DFT results

- the second transition state in the aqueous cleavage of the Si-N bond of Si(NH2)2-NH in the ring Si(NH2)2NH(SiH2NH)3 (a cluster model of silicon nitride) by H3PO4, 3 further explicit waters, etchant at 1 mol/L, associative path; at this point: H transfer: ωB97M-V/SMD//B3LYP-D4 bond order (Wiberg) of the Si–N linkage to the departing fragment 0.62, net atomic charge of the silicon centre from intrinsic atomic orbitals 1.71 e, intrinsic atomic orbital (IAO) charge of the departing nitrogen -1.09 e
- amorphous InGaZnO4 with 6.9 OH per nm², band of the Ga-O stretch of O bonded to Ga and Si (mixed with the Si-O stretch of O bonded to Ga and Si; 2 modes per cell) at the reacting site after the step O-H* + O-SiH2(NHtBu)* → (O)2SiH2* + tBuNH2 (earlier: SiH2(NHtBu)2 binds at O-H and loses NHtBu as tBuNH2), 1.2 nm² cell: DFT (PBEsol) (remark: one small patch, and a learned potential made the glass; the product may have lower forms) d<sub>avg</sub> of the bonds involved in the stretching mode 1.800 angstrom